Relaxed structures from a DFT study of interstitial H in amorphous In-Sn-Zn oxide (In:Sn:Zn = 4:1:1)

They can include metastable forms and reference structures, such as a clean host or a free molecule. Learned potentials proposed many of the starting structures, and made any amorphous part.

A periodic cell (HIn40O90Sn10Zn10, charge +1), relaxed in HSE06:
151
Lattice="12.4698 0 0 0 12.4698 0 0 0 12.4698" pbc="T T T"
O 12.265 9.407 0.228
O 3.574 1.002 0.287
In 5.771 1.333 0.292
In 3.94 6.326 0.295
O 1.794 7.095 0.367
O 7.862 6.889 0.652
In 10.193 5.938 0.812
Zn 1.861 0.005 1.018
O 5.34 4.783 1.001
O 12.29 5.079 0.971
O 9.449 11.364 0.999
O 5.253 11.375 1.256
O 10.377 2.32 1.378
In 10.58 9.448 1.361
Sn 7.334 11.121 1.392
In 0.008 2.979 1.475
O 6.658 9.189 1.523
Sn 4.594 9.423 1.489
O 7.312 0.648 1.586
O 7.759 3.412 1.591
O 2.411 3.199 1.695
O 2.619 9.611 1.728
O 0.105 0.722 2.03
H 4.13 2.35 2.035
O 4.86 7.387 2.021
O 11.078 7.513 2.047
In 0.639 6.847 2.138
In 10.545 0.223 2.187
O 5.06 2.104 2.211
Sn 7.093 7.463 2.462
Sn 6.118 3.918 2.653
O 9.726 5.294 2.76
O 2.532 12.172 2.815
Zn 4.418 12.326 2.785
In 9.182 3.242 3.113
O 10.705 10.577 3.107
O 2.281 5.971 3.162
O 8.802 8.228 3.298
O 6.87 5.7 3.444
O 0.544 3.166 3.542
Sn 2.49 3.911 3.52
O 4.468 10.02 3.515
O 7.535 11.047 3.454
O 9.482 0.977 3.748
O 4.451 4.433 3.741
In 7.298 0.781 3.818
O 0.854 8.56 3.8
In 2.416 10.069 3.786
In 1.092 0.859 3.88
In 4.359 6.669 3.911
Sn 10.234 6.867 3.909
O 7.169 2.925 4.138
O 12.108 6.055 4.11
O 6.295 8.018 4.379
O 5.35 0.059 4.498
O 2.747 2.006 4.623
Zn 11.809 4.214 4.642
In 9.073 10.099 4.619
In 11.942 9.939 4.667
O 0.974 11.285 4.759
O 10.181 3.276 4.901
In 5.934 10.111 4.916
In 1.371 6.812 5.102
O 3.163 7.919 5.117
O 10.647 8.415 5.24
O 2.347 4.619 5.467
In 7.181 6.303 5.541
O 9.351 6.168 5.634
O 7.862 0.894 5.829
O 12.459 1.197 5.763
O 10.529 11.139 5.783
In 10.138 1.2 5.886
Zn 4.346 4.241 5.861
O 4.999 6.048 5.872
Sn 4.144 0.845 5.969
O 7.598 10.352 6.142
O 3.172 11.453 6.141
O 5.078 2.571 6.305
In 1.382 2.938 6.375
In 7.188 2.755 6.598
O 12.162 4.085 6.611
Zn 9.998 4.383 6.685
In 1.187 12.122 6.761
O 0.442 7.009 6.931
In 4.249 7.733 6.926
O 7.166 4.754 6.999
O 2.47 1.341 7.128
O 5.401 9.499 7.083
In 10.508 7.458 7.195
O 9.313 2.712 7.299
O 7.029 7.28 7.436
In 7.308 12.235 7.435
O 5.194 12.319 7.464
O 9.635 0.126 7.845
O 9.287 9.042 7.798
O 2.847 9.061 7.761
In 10.544 10.725 7.949
O 0.193 10.775 7.89
Sn 3.948 10.757 7.993
Sn 7.328 9.134 8.093
In 0.298 5.257 8.241
O 10.52 5.623 8.197
O 2.001 3.868 8.338
O 7.046 1.695 8.521
In 1.121 8.343 8.53
Sn 6.414 5.708 8.657
O 4.592 6.758 8.735
O 11.537 8.322 8.817
Zn 2.248 1.895 8.973
O 7.596 10.928 8.985
O 2.603 11.886 9.041
In 9.032 1.65 9.144
O 5.203 4.168 9.129
O 0.455 1.037 9.364
In 3.365 5.104 9.492
O 1.593 6.457 9.539
Zn 5.694 2.335 9.846
O 4.629 10.282 9.845
In 0.66 11.43 9.948
O 7.826 5.483 9.995
O 6.929 8.432 9.97
O 10.983 10.898 10.127
O 12.209 4.501 10.153
In 9.962 5.165 10.17
O 3.57 2.087 10.301
O 10.057 2.991 10.312
In 12.037 2.478 10.448
Zn 5.021 8.236 10.444
O 1.052 9.337 10.363
Zn 6.285 11.103 10.423
In 11.394 8.74 10.845
O 5.62 0.391 10.9
In 3.606 12.362 10.868
O 8.962 0.791 11.117
O 5.335 6.364 11.249
In 9.309 11.251 11.303
O 11.107 6.651 11.403
O 2.758 4.851 11.532
In 0.717 5.781 11.512
O 6.727 2.88 11.596
Zn 7.785 8.409 11.731
O 1.856 11.519 11.8
O 9.609 9.107 11.932
O 7.4 10.607 11.908
In 6.912 5.104 11.989
O 0.73 2.342 12.111
In 2.785 2.848 12.131
O 9.13 4.652 12.089
O 4.024 8.679 12.144
In 8.807 2.548 12.321
In 1.866 9.289 12.287

A periodic cell (HIn40O90Sn10Zn10, charge +1), relaxed in r2SCAN:
151
Lattice="12.4698 0 0 0 12.4698 0 0 0 12.4698" pbc="T T T"
O 12.238 9.396 0.24
O 3.52 0.968 0.275
In 5.754 1.373 0.328
In 3.922 6.317 0.333
O 1.788 7.104 0.369
O 7.868 6.882 0.649
In 10.143 5.962 0.802
O 5.303 4.767 1.016
O 12.285 5.068 0.97
O 9.435 11.322 0.959
Zn 1.836 12.434 1.024
O 5.245 11.432 1.309
O 10.296 2.274 1.361
In 12.29 2.97 1.434
In 10.522 9.43 1.352
Sn 7.319 11.13 1.376
O 7.409 0.667 1.528
O 6.644 9.191 1.512
Sn 4.574 9.466 1.506
O 7.73 3.441 1.584
O 2.586 9.695 1.718
O 2.808 3.13 1.752
H 3.689 2.629 1.919
O 0.07 0.733 2.003
O 4.852 7.396 2.022
O 11.071 7.509 2.043
In 0.638 6.874 2.147
In 10.505 0.177 2.181
O 5.098 2.053 2.243
Sn 7.071 7.461 2.465
Zn 4.391 0.184 2.699
Sn 6.066 3.859 2.666
O 9.729 5.28 2.756
O 2.539 12.232 2.828
In 9.143 3.244 3.121
O 2.304 5.961 3.124
O 10.688 10.578 3.103
O 8.804 8.242 3.26
O 0.586 3.208 3.409
O 6.854 5.684 3.442
O 7.518 11.055 3.45
O 4.448 9.896 3.538
Sn 2.514 3.943 3.574
O 9.461 0.969 3.742
In 7.259 0.792 3.782
O 4.466 4.446 3.818
O 0.872 8.569 3.796
In 2.428 10.141 3.798
In 1.058 0.893 3.864
In 4.388 6.696 3.938
Sn 10.23 6.864 3.9
O 12.122 6.054 4.095
O 7.183 2.94 4.183
O 6.31 8.021 4.404
O 5.318 0.025 4.488
O 2.712 2.054 4.637
Zn 11.832 4.206 4.593
In 9.055 10.098 4.619
In 11.94 9.932 4.658
O 0.939 11.323 4.739
O 10.223 3.258 4.869
In 5.912 10.169 4.905
In 1.371 6.81 5.118
O 3.155 7.902 5.154
O 10.62 8.425 5.232
O 2.331 4.667 5.511
In 7.186 6.284 5.541
O 9.365 6.141 5.63
O 7.839 0.866 5.808
O 12.45 1.224 5.758
O 10.526 11.165 5.774
In 10.128 1.15 5.866
Zn 4.353 4.255 5.927
O 5.009 6.044 5.922
Sn 4.141 0.836 5.967
O 3.162 11.425 6.112
O 7.581 10.363 6.153
O 5.065 2.57 6.313
In 1.377 2.944 6.405
In 7.194 2.75 6.566
O 12.155 4.112 6.572
Zn 10.015 4.357 6.655
In 1.168 12.115 6.755
O 0.384 7.024 6.924
O 7.197 4.744 7.016
In 4.247 7.733 6.955
O 2.467 1.323 7.125
O 5.392 9.511 7.119
In 10.483 7.432 7.186
O 9.33 2.689 7.271
O 7.028 7.273 7.436
In 7.306 12.231 7.446
O 5.177 12.325 7.485
O 9.615 0.1 7.844
O 9.264 9.029 7.774
O 2.835 9.063 7.777
O 0.195 10.721 7.868
In 10.535 10.696 7.942
Sn 3.926 10.761 7.999
Sn 7.306 9.134 8.096
In 0.276 5.26 8.241
O 10.503 5.589 8.191
O 1.972 3.841 8.362
O 7.034 1.701 8.509
In 1.081 8.363 8.506
Sn 6.41 5.708 8.665
O 4.582 6.784 8.783
O 11.495 8.312 8.818
Zn 2.243 1.847 8.973
O 7.613 10.927 9.023
O 2.561 11.898 9.025
In 9.028 1.645 9.132
O 5.181 4.159 9.104
O 0.432 1.027 9.341
In 3.351 5.113 9.502
O 1.579 6.461 9.532
Zn 5.684 2.321 9.833
O 4.586 10.341 9.891
In 0.633 11.418 9.948
O 7.815 5.487 10.018
O 6.882 8.418 9.969
O 10.972 10.887 10.113
O 12.191 4.496 10.157
In 9.943 5.148 10.173
O 3.586 2.064 10.266
O 10.045 2.971 10.326
In 12.034 2.471 10.443
O 1.032 9.324 10.359
Zn 6.272 11.132 10.422
Zn 4.993 8.223 10.472
In 11.376 8.728 10.849
O 5.629 0.417 10.922
In 3.614 12.308 10.873
O 8.913 0.76 11.09
In 9.254 11.213 11.246
O 5.315 6.356 11.271
O 11.095 6.644 11.406
In 0.699 5.783 11.515
O 6.701 2.899 11.571
O 2.73 4.835 11.551
Zn 7.728 8.401 11.733
O 1.814 11.514 11.795
O 9.566 9.073 11.901
O 7.35 10.569 11.896
In 6.9 5.09 12.02
O 0.73 2.374 12.145
In 2.787 2.82 12.074
O 9.128 4.62 12.097
O 4.009 8.7 12.149
In 8.746 2.505 12.314
In 1.847 9.29 12.286

A periodic cell (HIn40O90Sn10Zn10, charge +1), relaxed in HSE06:
151
Lattice="12.4698 0 0 0 12.4698 0 0 0 12.4698" pbc="T T T"
O 12.25 9.392 0.223
O 3.516 0.974 0.275
In 5.767 1.39 0.329
In 3.929 6.311 0.334
O 1.785 7.089 0.375
O 7.874 6.889 0.656
In 10.142 5.973 0.797
O 5.34 4.795 1.017
O 12.27 5.073 0.96
O 9.439 11.331 0.991
Zn 1.832 12.43 1.012
O 5.237 11.397 1.332
O 10.287 2.279 1.371
In 12.267 2.98 1.439
In 10.562 9.439 1.351
Sn 7.303 11.119 1.391
O 6.637 9.18 1.522
Sn 4.568 9.449 1.521
O 7.372 0.642 1.555
O 7.738 3.426 1.588
O 2.824 3.166 1.739
O 2.588 9.708 1.698
H 3.7 2.668 1.898
O 0.048 0.735 2.02
O 4.838 7.388 2.033
O 11.07 7.512 2.047
In 0.626 6.84 2.144
In 10.497 0.181 2.206
O 5.096 2.081 2.212
Sn 7.072 7.451 2.468
Zn 4.381 0.208 2.678
Sn 6.075 3.865 2.656
O 9.744 5.282 2.747
O 2.526 12.238 2.818
In 9.131 3.257 3.126
O 2.28 5.95 3.135
O 10.688 10.558 3.107
O 8.791 8.215 3.296
O 0.591 3.217 3.387
O 6.871 5.68 3.44
O 7.517 11.041 3.454
Sn 2.515 3.94 3.568
O 4.415 9.863 3.559
In 7.254 0.785 3.791
O 9.455 0.961 3.76
O 4.464 4.456 3.794
O 0.883 8.579 3.808
In 2.401 10.168 3.751
In 1.054 0.898 3.858
In 4.383 6.696 3.947
Sn 10.225 6.856 3.905
O 12.114 6.057 4.098
O 7.176 2.93 4.164
O 6.298 8.006 4.393
O 5.301 0.033 4.473
O 2.704 2.049 4.62
Zn 11.843 4.2 4.594
In 9.052 10.081 4.621
In 11.935 9.921 4.657
O 0.928 11.322 4.726
O 10.224 3.262 4.855
In 5.909 10.14 4.887
In 1.357 6.813 5.115
O 3.151 7.84 5.188
O 10.641 8.396 5.235
O 2.333 4.641 5.497
In 7.183 6.284 5.543
O 9.354 6.142 5.628
O 12.446 1.223 5.74
O 7.823 0.872 5.812
O 10.519 11.116 5.776
In 10.117 1.177 5.864
Zn 4.359 4.249 5.898
O 5.026 6.039 5.919
Sn 4.137 0.823 5.964
O 7.564 10.344 6.132
O 3.148 11.436 6.134
O 5.06 2.555 6.299
In 1.385 2.945 6.402
In 7.178 2.74 6.58
O 12.163 4.101 6.576
Zn 10.016 4.364 6.656
In 1.163 12.119 6.728
O 0.41 7.006 6.939
O 7.18 4.733 7.01
In 4.249 7.724 6.965
O 2.457 1.324 7.107
O 5.387 9.497 7.129
In 10.488 7.445 7.193
O 9.316 2.693 7.259
O 7.032 7.265 7.447
In 7.294 12.221 7.425
O 5.175 12.312 7.463
O 9.624 0.11 7.823
O 9.259 9.033 7.78
O 2.842 9.059 7.799
In 10.53 10.704 7.945
O 0.18 10.784 7.878
Sn 3.925 10.76 8.006
Sn 7.301 9.127 8.096
In 0.283 5.25 8.239
O 10.513 5.607 8.193
O 1.977 3.845 8.358
O 7.045 1.686 8.511
In 1.101 8.334 8.525
Sn 6.406 5.691 8.651
O 4.585 6.749 8.768
O 11.512 8.343 8.802
Zn 2.249 1.826 8.966
O 7.586 10.926 8.984
O 2.578 11.909 9.035
In 9.035 1.638 9.12
O 5.186 4.156 9.122
O 0.44 1.039 9.393
In 3.353 5.094 9.505
O 1.581 6.448 9.54
Zn 5.694 2.319 9.844
O 4.593 10.363 9.892
In 0.643 11.422 9.938
O 7.808 5.497 10.006
O 6.888 8.45 9.98
O 10.966 10.895 10.121
O 12.195 4.504 10.155
In 9.941 5.158 10.164
O 3.574 2.061 10.279
O 10.048 2.986 10.289
O 1.033 9.325 10.355
Zn 6.291 11.137 10.425
In 12.029 2.489 10.45
Zn 5.008 8.224 10.489
In 11.377 8.739 10.837
O 5.627 0.417 10.949
In 3.619 12.311 10.88
O 8.956 0.785 11.095
O 5.31 6.361 11.279
In 9.293 11.246 11.301
O 11.091 6.651 11.395
O 2.734 4.827 11.547
In 0.7 5.783 11.513
O 6.716 2.905 11.582
Zn 7.759 8.423 11.736
O 1.821 11.508 11.783
O 9.592 9.095 11.918
O 7.382 10.597 11.911
In 6.9 5.107 12.005
In 2.763 2.811 12.072
O 9.13 4.635 12.085
O 0.708 2.403 12.159
O 4.008 8.695 12.164
In 8.758 2.532 12.308
In 1.852 9.282 12.277

A periodic cell (HIn40O90Sn10Zn10, charge +1), relaxed in r2SCAN:
151
Lattice="12.4698 0 0 0 12.4698 0 0 0 12.4698" pbc="T T T"
O 12.256 9.446 0.212
In 5.864 1.565 0.343
In 3.923 6.213 0.311
O 3.702 0.945 0.417
O 1.799 7.076 0.375
O 7.855 6.898 0.648
In 10.218 5.952 0.817
O 9.457 11.308 0.942
O 5.285 4.613 0.972
O 12.284 5.075 0.985
O 5.156 11.234 1.035
H 4.498 11.965 0.989
Zn 1.719 12.42 1.004
O 10.402 2.329 1.347
In 10.557 9.442 1.349
Sn 7.342 11.095 1.331
O 7.413 0.598 1.432
In 0.027 2.976 1.456
O 6.592 9.2 1.527
Sn 4.522 9.313 1.498
O 7.759 3.398 1.573
O 2.267 3.286 1.651
O 2.555 9.622 1.695
O 0.071 0.697 2.013
O 4.857 7.295 2.004
O 11.109 7.53 2.048
In 10.491 0.221 2.137
In 0.667 6.862 2.156
O 5.403 1.987 2.403
Sn 7.096 7.479 2.469
Sn 6.116 3.897 2.692
O 9.708 5.321 2.764
O 2.506 12.198 2.764
Zn 4.006 0.863 2.997
In 9.197 3.248 3.103
O 10.702 10.605 3.098
O 2.29 5.97 3.205
O 8.824 8.287 3.229
O 6.865 5.704 3.431
O 7.481 11.081 3.396
Sn 2.51 3.887 3.512
O 4.429 9.803 3.507
O 0.552 3.118 3.593
In 7.155 0.863 3.698
O 9.409 0.993 3.68
In 2.431 10.189 3.749
O 4.452 4.437 3.763
O 0.895 8.601 3.824
In 1.013 0.88 3.894
Sn 10.238 6.901 3.9
In 4.387 6.686 3.958
O 12.117 6.072 4.104
O 7.251 3.026 4.219
O 2.894 1.9 4.418
O 6.318 8.021 4.395
O 5.273 -0.001 4.495
Zn 11.809 4.239 4.618
In 9.049 10.158 4.579
In 11.949 9.962 4.663
In 5.898 10.214 4.846
O 0.967 11.339 4.77
O 10.222 3.253 4.881
In 1.375 6.831 5.116
O 3.18 7.861 5.218
O 10.623 8.458 5.231
O 2.352 4.514 5.49
In 7.194 6.278 5.548
O 9.369 6.17 5.627
O 7.815 0.857 5.744
O 10.521 11.212 5.749
In 10.097 1.146 5.827
O 12.468 1.219 5.809
Zn 4.331 4.212 5.888
O 5.032 5.994 5.92
Sn 4.192 0.808 6.031
O 7.57 10.368 6.106
O 3.186 11.417 6.169
O 5.105 2.559 6.291
In 7.228 2.755 6.531
In 1.285 2.955 6.45
O 12.115 4.168 6.606
Zn 9.998 4.368 6.676
In 1.209 12.126 6.8
O 0.397 7.032 6.921
O 7.26 4.744 7.038
In 4.306 7.713 6.982
O 2.494 1.387 7.068
In 10.483 7.448 7.177
O 5.41 9.521 7.153
O 9.35 2.674 7.26
O 6.988 7.275 7.436
In 7.336 12.229 7.411
O 5.204 12.33 7.551
O 9.598 0.092 7.823
O 9.262 9.043 7.767
O 0.207 10.693 7.846
O 2.898 9.033 7.856
In 10.547 10.707 7.923
Sn 3.948 10.754 8.042
Sn 7.303 9.138 8.092
O 10.493 5.616 8.202
In 0.264 5.294 8.271
O 1.941 3.827 8.385
O 7.069 1.698 8.482
In 1.094 8.377 8.489
Sn 6.426 5.674 8.672
O 4.598 6.736 8.805
O 11.506 8.308 8.809
Zn 2.256 1.831 8.97
O 7.616 10.932 9.011
O 2.558 11.939 8.997
In 9.053 1.645 9.122
O 5.193 4.116 9.112
O 0.408 1.025 9.251
In 3.348 5.068 9.492
O 1.589 6.467 9.536
Zn 5.745 2.307 9.822
In 0.649 11.441 9.938
O 7.842 5.518 10.021
O 6.872 8.418 9.961
O 4.589 10.446 9.957
O 10.993 10.891 10.09
O 12.197 4.494 10.178
In 9.966 5.17 10.181
O 3.534 2.031 10.341
O 10.068 2.985 10.313
O 1.046 9.35 10.339
In 12.066 2.459 10.431
Zn 6.307 11.21 10.424
Zn 5.022 8.153 10.497
In 11.392 8.734 10.835
O 5.685 0.502 10.95
In 3.666 12.344 10.883
O 8.992 0.76 11.082
In 9.283 11.207 11.231
O 5.36 6.312 11.296
O 11.134 6.659 11.409
O 6.829 2.943 11.515
O 2.746 4.798 11.529
In 0.723 5.769 11.524
Zn 7.762 8.377 11.695
O 1.866 11.551 11.78
O 9.588 9.065 11.892
O 7.379 10.539 11.867
In 6.95 5.091 12.028
O 0.761 2.224 12.097
O 9.165 4.657 12.104
O 3.985 8.606 12.117
In 2.829 2.786 12.191
In 1.856 9.265 12.248
In 8.874 2.535 12.283

A periodic cell (HIn40O90Sn10Zn10, charge +1), relaxed in HSE06:
151
Lattice="12.4698 0 0 0 12.4698 0 0 0 12.4698" pbc="T T T"
O 12.268 9.445 0.192
In 5.865 1.558 0.346
In 3.924 6.201 0.32
O 3.7 0.939 0.409
O 1.794 7.06 0.381
O 7.841 6.907 0.652
In 10.218 5.958 0.814
O 5.33 4.663 0.985
O 12.274 5.072 0.973
O 5.161 11.21 1.042
O 9.464 11.323 0.97
H 4.512 11.94 0.97
Zn 1.714 12.409 0.994
In 10.6 9.453 1.349
Sn 7.341 11.085 1.343
O 10.401 2.334 1.354
O 7.371 0.576 1.472
In 0.019 2.98 1.467
O 6.588 9.194 1.535
Sn 4.518 9.301 1.498
O 2.265 3.307 1.649
O 7.777 3.389 1.586
O 2.563 9.645 1.665
O 0.058 0.696 2.029
O 4.836 7.298 2.014
O 11.111 7.531 2.048
In 0.649 6.8 2.144
In 10.49 0.232 2.155
O 5.379 2.03 2.365
Sn 7.091 7.471 2.473
Sn 6.128 3.904 2.686
O 9.729 5.324 2.757
O 2.495 12.208 2.756
Zn 4.008 0.876 2.986
In 9.196 3.259 3.111
O 10.698 10.588 3.101
O 2.262 5.962 3.224
O 8.809 8.259 3.262
O 6.883 5.702 3.435
O 7.489 11.063 3.397
Sn 2.514 3.882 3.512
O 4.404 9.801 3.507
O 0.554 3.124 3.579
In 7.16 0.861 3.704
O 9.413 0.995 3.693
O 4.452 4.452 3.74
In 2.41 10.216 3.703
O 0.902 8.634 3.839
In 1.018 0.888 3.892
Sn 10.234 6.899 3.903
In 4.381 6.681 3.967
O 12.109 6.083 4.109
O 7.244 3.007 4.205
O 2.895 1.895 4.397
O 6.3 8.012 4.38
O 5.273 0.011 4.479
Zn 11.825 4.238 4.627
In 9.046 10.138 4.586
In 11.943 9.975 4.668
In 5.904 10.202 4.805
O 0.964 11.348 4.761
O 10.225 3.262 4.875
In 1.351 6.881 5.103
O 3.181 7.817 5.239
O 10.645 8.445 5.234
O 2.367 4.468 5.481
O 9.361 6.181 5.627
In 7.191 6.285 5.551
O 7.814 0.854 5.746
O 10.504 11.19 5.748
O 0.008 1.224 5.799
In 10.088 1.159 5.827
Zn 4.344 4.204 5.863
O 5.046 5.996 5.919
Sn 4.195 0.798 6.024
O 7.543 10.35 6.081
O 3.186 11.425 6.179
O 5.111 2.542 6.274
In 7.222 2.74 6.536
In 1.293 2.954 6.457
O 12.126 4.16 6.615
Zn 10.006 4.368 6.68
In 1.218 12.127 6.782
O 0.423 7.021 6.933
O 7.242 4.728 7.021
In 4.298 7.707 6.991
O 2.497 1.387 7.052
In 10.479 7.461 7.183
O 5.409 9.495 7.194
O 9.343 2.671 7.251
In 7.332 12.215 7.394
O 7.012 7.258 7.454
O 5.208 12.315 7.522
O 9.598 0.095 7.816
O 9.252 9.053 7.766
O 0.187 10.746 7.848
O 2.897 9.035 7.867
In 10.539 10.714 7.927
Sn 3.949 10.755 8.044
Sn 7.293 9.126 8.104
O 10.501 5.633 8.204
In 0.274 5.289 8.269
O 1.947 3.832 8.387
O 7.085 1.683 8.48
In 1.108 8.352 8.506
Sn 6.423 5.646 8.65
O 4.603 6.697 8.785
O 11.516 8.331 8.797
Zn 2.248 1.815 8.963
O 7.589 10.927 8.98
O 2.553 11.944 8.982
In 9.061 1.639 9.115
O 5.199 4.102 9.121
O 0.402 1.037 9.293
In 3.357 5.045 9.505
O 1.592 6.454 9.543
Zn 5.773 2.302 9.837
In 0.651 11.442 9.924
O 7.829 5.512 10.006
O 6.871 8.445 9.983
O 4.579 10.502 9.959
O 10.987 10.895 10.096
O 12.197 4.502 10.173
In 9.961 5.177 10.173
O 10.065 2.997 10.292
O 1.044 9.35 10.334
O 3.503 2.024 10.356
In 12.056 2.476 10.441
Zn 6.318 11.218 10.428
Zn 5.037 8.107 10.512
In 11.392 8.741 10.826
In 3.661 12.353 10.873
O 5.681 0.514 10.962
O 9.022 0.784 11.092
O 5.332 6.282 11.29
In 9.321 11.241 11.279
O 11.13 6.664 11.401
O 6.836 2.947 11.543
O 2.746 4.786 11.534
In 0.725 5.769 11.515
Zn 7.787 8.408 11.709
O 1.862 11.553 11.761
O 9.613 9.088 11.914
O 7.412 10.571 11.879
In 6.946 5.105 12.015
O 0.732 2.249 12.111
O 9.162 4.677 12.094
O 3.986 8.594 12.121
In 2.799 2.769 12.195
In 1.861 9.256 12.236
In 8.881 2.563 12.285

A periodic cell (HIn40O90Sn10Zn10, charge -1), relaxed in r2SCAN:
151
Lattice="12.4698 0 0 0 12.4698 0 0 0 12.4698" pbc="T T T"
H 11.072 12.256 0.14
O 1.929 7.07 0.237
In 5.855 1.5 0.342
O 3.615 0.967 0.388
In 3.895 6.12 0.358
O 12.398 9.116 0.464
O 7.802 6.906 0.573
O 12.274 4.875 0.765
In 10.39 5.816 0.845
O 5.285 4.59 0.943
Zn 1.723 0.08 0.989
O 9.245 11.045 1.235
O 10.383 2.36 1.337
O 7.452 0.588 1.415
In 0.034 2.922 1.429
Sn 7.214 11.064 1.363
O 5.156 11.333 1.364
O 6.578 9.142 1.516
In 10.5 9.294 1.482
O 2.262 3.368 1.595
O 7.743 3.383 1.575
Sn 4.522 9.376 1.566
O 2.474 9.343 1.839
In 10.531 0.168 1.978
O 4.823 7.303 1.97
In 0.937 7.631 2.042
O 0.139 0.784 2.058
O 11.248 7.411 2.128
O 5.359 1.931 2.382
Sn 7.115 7.429 2.417
Zn 4.285 0.282 2.563
Sn 6.081 3.844 2.669
O 9.727 5.271 2.764
O 2.5 12.12 2.788
In 9.209 3.194 3.078
O 2.222 6.131 3.115
O 8.897 8.244 3.112
O 10.798 10.564 3.142
Sn 2.429 4.022 3.43
O 6.862 5.661 3.385
O 7.43 11.052 3.458
O 9.466 0.929 3.604
O 0.539 3.176 3.568
O 4.397 9.712 3.599
In 7.185 0.838 3.658
O 4.397 4.477 3.687
In 1.057 0.891 3.909
In 4.34 6.763 3.926
Sn 10.275 6.849 3.917
In 2.443 10.227 3.923
O 0.87 8.672 3.964
O 7.228 2.99 4.197
O 6.373 8.006 4.341
O 12.032 6.008 4.351
O 5.265 12.425 4.439
In 9.058 10.181 4.531
O 2.753 1.995 4.591
Zn 11.775 4.164 4.679
In 11.916 9.999 4.806
O 0.916 11.387 4.816
O 10.165 3.204 4.907
In 5.918 10.198 4.865
In 1.333 6.779 5.103
O 3.121 7.864 5.247
O 10.566 8.464 5.252
O 2.326 4.645 5.421
In 7.181 6.271 5.498
O 9.333 6.153 5.627
O 7.837 0.844 5.707
In 10.106 1.127 5.818
O 12.443 1.23 5.811
Zn 4.33 4.231 5.782
O 10.458 11.233 5.8
Sn 4.12 0.83 5.888
O 5.017 6.022 5.851
O 7.602 10.315 6.116
O 3.13 11.382 6.107
O 5.072 2.569 6.222
In 1.393 2.942 6.349
In 7.196 2.736 6.505
O 12.14 4.035 6.659
Zn 9.983 4.34 6.691
In 1.156 12.159 6.846
O 0.393 7.026 6.95
O 7.204 4.731 6.987
In 4.265 7.707 6.978
O 2.498 1.337 7.115
O 5.38 9.509 7.084
In 10.496 7.433 7.189
O 9.285 2.671 7.283
O 6.994 7.268 7.4
In 7.293 12.228 7.356
O 5.16 12.336 7.41
O 9.269 9.005 7.835
O 0.145 10.686 7.845
O 9.579 0.11 7.851
O 2.887 9.036 7.901
In 10.471 10.713 8.003
Sn 3.942 10.773 7.994
Sn 7.296 9.127 8.059
In 0.29 5.245 8.241
O 10.488 5.585 8.193
O 2.031 3.846 8.309
O 7.003 1.678 8.459
In 1.077 8.362 8.512
Sn 6.435 5.673 8.63
O 4.619 6.721 8.765
O 11.504 8.257 8.866
O 7.55 10.928 8.91
Zn 2.253 1.877 8.966
O 2.533 11.877 9.012
In 8.98 1.631 9.143
O 5.217 4.129 9.136
O 0.414 1.024 9.242
In 3.372 5.091 9.466
O 1.596 6.45 9.524
Zn 5.705 2.302 9.831
O 6.904 8.408 9.949
O 4.656 10.485 9.884
In 0.614 11.454 9.946
O 7.835 5.498 9.994
O 12.224 4.439 10.13
O 10.989 10.874 10.146
In 9.98 5.147 10.186
O 3.57 1.99 10.299
O 10.055 2.947 10.329
O 0.988 9.358 10.377
Zn 6.399 11.231 10.42
In 12.046 2.417 10.47
Zn 5.078 8.247 10.581
In 11.425 8.689 10.901
In 3.676 12.3 10.901
O 5.678 0.472 10.971
O 8.822 0.76 11.095
O 5.283 6.396 11.331
O 11.157 6.619 11.4
O 6.782 2.952 11.518
O 2.761 4.748 11.474
In 0.749 5.725 11.511
In 9.485 11.331 11.563
Zn 7.814 8.47 11.7
O 1.855 11.527 11.809
O 7.444 10.553 11.859
In 6.935 5.13 11.994
O 9.683 9.072 11.966
O 0.803 2.1 12.076
O 9.154 4.673 12.104
O 4.048 8.946 12.114
In 2.835 2.776 12.151
In 1.957 9.355 12.203
In 8.833 2.545 12.294
